DFT results

Task: estimate the DFT (r2SCAN) result for the hydrogen interstitial (H_i) in the vicinity of the SiO₂–4H-SiC(1-100) interface (d = 5.6 Å from interface 2 into a-SiO₂, bonding: 1 O (q = +1), 1 O (q = -1)) (remark: one site in one model; a metastable level in HSE06; the H stays a proton, with its electrons on the stack's own atoms; the same calculation in HSE06 missed its lab check).
Answer: E(+1/0) − E_V in terms of the 4H-SiC valence band edge 2.24 eV